Calculated properties

Ga2SSe2 (space group Imm2, orthorhombic) by DFT-r2SCAN (remark: without LO-TO splitting) => highest zone-center phonon frequency 390 cm-1
Hg6MgTe7 (space group R3m, rhombohedral) by BEEF-vdW (remark: without LO-TO splitting) => highest zone-center phonon frequency 247 cm-1
Ag2MgGeS4 (space group I-4, tetragonal) by PET-OMAD-S (machine-learned potential) (remark: without LO-TO splitting) => highest zone-center phonon frequency 364 cm-1
V5Pb (space group Cmmm) by DFT-PBEsol (remark: without LO-TO splitting) => highest zone-center phonon frequency 321 cm-1